Calculated properties

orthorhombic AuEuCaN in Cmcm, No. 63
functional: r²SCAN
calculated Eg: 0.00 eV